Simulation summary

| Formula | Symmetry | Case | Functional | Remark | Magnetic moment per atom [μB per atom] | measured |
|---|---|---|---|---|---|---|
| cubic Ce-Ni-In compound CeNi2In | Fm-3m | on the lattice of CeAu2In | PBEsol+SOC | - | 0.0 | - |
| cubic Mg-Ti-Fe compound MgTiFe4 | F-43m | +1% uniaxial strain along [111], other dimensions held | SCAN+rVV10 | doubtful | 1.1 | - |
| RuCo3NiAg3 | P1 | P1 order with 43% unlike pairs | DFT (LDA) | - | 0.7 | - |
| trigonal Np-Al-Ga compound NpAlGa | P3m1 | - | DFT-PBEsol | - | 1.2 | - |
| L12 TiCo3 | Pm-3m | +2.4% uniaxial strain along [111] | DFT (LDA) | - | 0.1 | - |
| cubic nickel (Ni) | Fm-3m | +1.5% biaxial strain in the (110) plane, other dimensions held | LDA (VWN) | - | 0.6 | unstrained Ni (Fm-3m): saturation moment per atom 0.6 μB (bulk value) |
| cubic Mn-Fe-Pt compound MnFe3Pt12 | Im-3m | - | DFT-PBEsol | not the ground state | 1.1 | - |
| H4MnO2F2 | C2/m | - | PBEsol+SOC | - | 0.6 | - |
| tetragonal chromium iron gallium nitride (Cr2FeGaN) | P4/mmm | +1.2% biaxial strain in the (001) plane | rMS-RPBEl | - | 0.8 | - |
| monoclinic chromium selenide (Cr7Se8) | C2/m | - | DFT-PBEsol | - | 1.5 | - |
| hexagonal Fe-Co-Pt compound FeCo4Pt | P6/mmm | - | DFT (LDA) | - | 1.6 | - |
| cubic Nb-Ru-Co-Ga compound NbRuCoGa | F-43m | on the lattice of NbRuCoAl | DFT-HSE06 | - | 0.2 | - |